According to PET-OMAD-S (machine-learned potential), Mg2TiGeO6 [R3, #146] has a V/N of 10.0 Å^3/atom.

According to PBEsol, Ga3AlO6 [Cm, #8] (uniaxially strained by +2% along [010], zero transverse strain) has an average electron effective mass of 0.26 m_e.

According to PBEsol, FeSi-type CoGe has a V/N of 12.1 Å^3/atom.

According to PBE, GaAlNSb [R3m, #160] has an E_form of 0.04 eV/atom.

According to PBEsol, YInAlGaO6 [R3] (+0.5% biaxial strain in the (0001) plane) has a hole eff. mass (directional harmonic avg.) of 2.116 m_e, an energy relative to the unstrained structure of 0.696 meV/atom and an average in-plane stress (tensile positive) of 2.080 GPa.

At the PBE level, rutile HfO2 [P42/mnm] (+3% uniaxial strain along [110]) shows an average electron effective mass of 0.73 m_e.

According to LDA, SrCaZrTiO6 [I-4, #82] (+1% [100] uniaxial strain) has a V/N of 12.0 Å^3/atom.

According to SevenNet-l3i5 (machine-learned potential), Ti3Co2NiSi3 [Amm2, #38] (+2.25% biaxial strain parallel to (001), zero out-of-plane strain) has an energy relative to the unstrained structure of 15.89 meV/atom and an average in-plane stress (tensile positive) of 8.273 GPa.

According to PBE+D3(BJ), WHfSe2Te2 [P-6m2, #187] (+1% [11-20] uniaxial strain) has a V/N of 22.9 Å^3/atom.

At the r2SCAN level, TiTe2 [Pa-3, #205] shows a crystal density of 6.055 g/cc, an average nearest-neighbour interatomic distance of 2.878 Å, an a of 6.927 Å and a mean distance between the titanium site and the 6 closest atoms of 2.883 Å. Experimentally, TiTe2 (CdI2 type, P-3m1) has a density of 6.26 g/cm³ (X-ray diffraction).

According to GFN1-xTB (tight binding), InGaN2 [P-4m2, #115] (under biaxial strain of +1% in the (001) plane) has a V/N of 14.9 Å^3/atom.

At the PBEsol level, BaAl2TiO6 [P4/mmm, #123] shows a hole eff. mass (directional harmonic avg.) of 1.764 m_e.

According to PBE+U, K3NaMn2F8 [P-3m1, #164] has a V/N of 18.2 Å^3/atom.

According to PBEsol, Cd3SSeTe [P3m1, #156] has an E_form of -0.50 eV/atom.

According to rev-vdW-DF2, CdSn2ZnO4 [Imm2, #44] (remark: doubtful) has a hole eff. mass (directional harmonic avg.) of 0.781 m_e.

According to MACE-MPA-0 (machine-learned potential), Ti6CN5 [P2/m] (-3% uniaxial strain along [010]) has an energy relative to the unstrained structure of 12.23 meV/atom and a longitudinal stress in uniaxial tension (+) or compression (−) of -13.73 GPa.

At the LDA level, half-Heusler TiNiSi shows an E_form of -0.85 eV/atom.

At the rev-vdW-DF2 level, NbWSe4 [P-6m2, #187] shows an E_form of -0.70 eV/atom.

According to GW (G₀W₀@PBEsol), Mo2SeTe3 [P3m1, #156] (-1.6% [0001] uniaxial strain) has a computed direct gap Eg,dir of 1.094 eV.

At the PBEsol+D3 level, 10H-ZnS shows a computed E_gap of 2.36 eV. When ZnS (zinc blende, F-43m) is measured, the band gap is 3.68 eV (direct, bulk).

According to revPBE+D3(BJ), AuIn [P4/mmm, #123] (+3% [001] uniaxial strain) has a lowest zone-center optical phonon frequency (negative if imaginary) of 75.29 cm⁻¹.

According to LDA, trigonal Te [P3121] (+1.5% biaxial strain in the (0001) plane) has a lowest zone-center optical phonon frequency (negative if imaginary) of 80.83 cm⁻¹.

According to PBEsol, Ga3Al5N8 [Cm] (-0.5% biaxial strain in the (001) plane) has an a of 20.89 Å, a b of 3.123 Å, a c-axis length of 5.445 Å, a crystal density of 4.412 g/cc, an average nearest-neighbour interatomic distance of 1.897 Å and a shortest Al–neighbor distance in the first coordination shell of 1.882 Å.

According to PET-OMAD-S (machine-learned potential), TiTaGeSi3 [C2, #5] (-3.6% biaxial strain parallel to (100), zero out-of-plane strain) has an energy relative to the unstrained structure of 49.99 meV/atom and an average in-plane stress (tensile positive) of -16.80 GPa.